First-principles data

1. amorphous Ga-Zn oxide (Ga:Zn = 5:1), Ga atom (bonded to 5 O at 1.77 to 2.15 Å), defect-free, quenched sample 1: r2SCAN with semicore states (remark: such values missed their lab check; a learned potential made the glass) quadrupole coupling C_Q of ⁷¹Ga 21.5 MHz
2. a-InGaZnO<sub>4</sub> at a low density of 5.53 g/cm³, O atom (neighbours In at 2.03 Å (which has 6 O), In at 2.04 Å (5 O), In at 2.07 Å (5 O); 2.66 Å from the defect) at interstitial H (charge -1; as H on metal; nearest metals In at 1.8 Å, In at 2.1 Å, Zn at 2.9 Å, In at 3.4 Å and In at 3.5 Å): r²SCAN (remark: not checked against measurements; a learned potential made the glass; usually not the lowest form at this charge; without the cell's charged background, about 0.2 eV higher per unit of positive charge; with the core hole its sign may differ) initial-state O 1s binding-energy shift (relative to its element's mean in the defect-free film) -0.83 eV, initial-state O 1s binding-energy shift (relative to the same atom without the defect) -0.32 eV
3. zincblende indium phosphide, niobium replacing indium, charge state 0, 2 unpaired spins: HSE (remark: from a small supercell, whose images affect the defect strongly) distance from Nb to P (the 4 nearest P) 2.48 Å, stretching force constant between Nb and P (the 4 nearest P) 7.4 eV/Å²
4. gas-phase dissociative electron attachment e⁻ + AlHMeCl → AlHMe + Cl⁻: B2GP-PLYP-D3(BJ)//ωB97X-D3(BJ) (remark: not checked against measurements) thermochemical threshold energy at 0 K 1.66 eV
5. amorphous In-Ga-Zn-O (In:Ga:Zn = 4:1:1), Ga atom (neighbours O at 1.83, 1.83, 1.84 and 1.92 Å; nearest metal In at 2.93 Å), undefected host, quenched structure no. 4: r2SCAN ΔSCF (remark: not checked against measurements; a learned potential made the glass) core-level Ga 2p binding-energy shift (relative to its element's mean in the defect-free film) 0.16 eV
6. Si0.5Ge0.5(100)-(2×1), with one Cl on each dimer atom, after adsorbing 1.6 O per nm², 1.23 nm² cell: r2SCAN+rVV10 (remark: a rebuilt layer, which a real surface needn't reach; one random arrangement of the alloy) mean Bader charge before the modification (surface Si bonded to 1 O of the added atoms) 0.11 e, mean Bader charge after the modification (surface Si bonded to 1 O of the added atoms) 1.03 e, mean length of the intact back bonds to Ge, Si before the modification (surface Si bonded to 1 O of the added atoms) 2.386 Å, mean length of the intact back bonds to Ge, Si after the modification (surface Si bonded to 1 O of the added atoms) 2.374 Å
7. elementary step NHN* → NH* + N* over the nitrogen-terminated (10-11) facet of ε-phase TaN: r2SCAN+rVV10//rev-vdW-DF2 (remark: the same calculation in rev-vdW-DF2 missed its lab check) activation barrier from the adsorbed reactant 0.91 eV
8. monoclinic Ba<sub>3</sub>Cd<sub>2</sub>Sb<sub>4</sub> (C2/m), relaxed using the r2SCAN functional, b the shortest axis and a the longest: PBEsol + Boltzmann transport with a constant mean free path (remark: the same calculation in r2SCAN missed its lab check; without dispersion, so weakly bound layers or chains may lie too far apart; so anisotropic that a polycrystal's value can lie far from the mean) apparent carrier density from the size of the mean Hall coefficient at 295 K 0.0976 ×10²² cm⁻³, Hall mobility at 295 K per nm of mean free path 5.04 cm²/(V s)
9. SiFCH3* dissociation to SiCH3* + F* on the CoSi(100) surface exposing both Co and Si: optB88-vdW//rev-vdW-DF2 (remark: the same calculation in rev-vdW-DF2 missed its lab check) activation barrier from the adsorbed reactant 0.57 eV
10. gaseous Mo(CO)5(CNMe), name: pentacarbonyl(methyl isocyanide)molybdenum: PBE0-D3(BJ)//ωB97X-D3(BJ) vertical ionization energy 7.81 eV
11. a-SiO<sub>2</sub> with a surface OH coverage of 4.1 per nm², reaction [C6H4N3]* + MoCl5 → Cl* + [C6H4N3]MoCl4 at a full inhibitor layer of benzotriazole (bound by benzotriazole + OH* → C6H4N3* + H2O; 2.1 per nm²), less one molecule per cell,, simulation cell cross-section 1.45 nm²: rev-vdW-DF2//r2SCAN+rVV10 (remark: not checked against measurements; from a constrained structure, not a true saddle; one patch of a glass that a learned potential made; the reference layer relaxed to a lower form; the slab has a lower form) transition-state energy (relative to the separated reactants) 0.92 eV, activation barrier (from the adsorbed state) 1.76 eV
12. second TS of hydrolytic Al–Sb bond scission by H2O in aqueous Al(OH)<sub>2</sub>(H<sub>2</sub>O)-SbH<sub>2</sub> (a molecular model of AlSb), 3 further explicit waters, in pure water, hydrolysis; at this point: H transfer: B3LYP-D4/C-PCM Al-Sb distance (bond to the leaving group) 4.292 Å, magnitude of the imaginary frequency 1284 cm-1